DFT results

[r²SCAN] ordered Ga₀.₈₇₅Al₀.₁₂₅N in Cm, 2 GPa: mean electron effective mass = 0.20 m_e
[GW (G0W0 from r2SCAN)] GaBiAg₂S₄ in I-42m, at the lattice parameters of Ag₂InGaS₄: theoretical band gap = 1.31 eV